First-principles data

Q: What does r2SCAN+SOC give for As substituting for Ge in Hf₃Ru₄Ge (Pmmm) (1 in every 4 substituted)?
A: The average DOS within approximately ±0.4 eV of the Fermi level is 0.274 states/eV per atom.

Task: estimate the HISS+SOC result for the (110) face of HfZrRuRh (F-43m) (9.1 Å slab) (remark: doubtful: it includes the strain energy of another functional's geometry).
Answer: surface energy σ 1.8 J/m2

Task: estimate the PBEsol result for Ta₁₀CuPd (P-1).
Answer: bulk modulus 208 GPa

Task: estimate the PBEsol result for the (10-10) face of Cu₇Zn₂ (P-62m) (18.0 Å slab) (remark: doubtful).
Answer: average DOS within approximately ±0.2 eV of the Fermi level 0.372 states/eV per atom

Task: estimate the HSE06 result for the (100) face of Ir₃Se₂Te₄ (C2/m) (9.7 Å slab) (remark: doubtful: it includes the strain energy of another functional's geometry).
Answer: surface energy σ 0.9 J/m2

Task: estimate the HSE06 result for the (11-20) face of ScCuOS (R-3m) (9.0 Å slab).
Answer: calculated minimum direct band gap 2.222 eV

Q: What does rVV10 give for Sb substituting for Se (2-fold site) in PtTeSe₄ (C2/m) (1 in every 24 substituted)?
A: The average DOS within approximately ±0.4 eV of the Fermi level is 0.383 states/eV per atom.

Task: estimate the r2SCAN+rVV10 result for Ag substituting for Cu in NaCuMnSe₂ (Cm) (1 in every 6 substituted).
Answer: total magnetic moment per cell 0.000 μ_B and maximum local spin moment 4.309 μ_B

Q: What does PBEsol give for neutral antisite Te on the Ge sublattice in Ba₂GeTe₂F₂ (P-4m2) (28-atom supercell, elemental reference states)?
A: The energy of formation is 0.5 eV.

Q: What does SOGGA give for Cs₂ZrI₃Cl₃ (Fmm2)?
A: The calculated largest gap near EF is 1.754 eV and the calculated HOMO-LUMO energy gap ΔEHL is 1.754 eV.

Task: estimate the PBEsol result for Co₃Pd₅Ni₂ (P3m1).
Answer: unit cell dimension a 2.644 angstrom and lattice parameter c 21.05 angstrom

Task: estimate the HSE12 result for the (11-20) face of SrMnTeO₆ (P312) (7.6 Å slab).
Answer: calculated E_gap 3.6 eV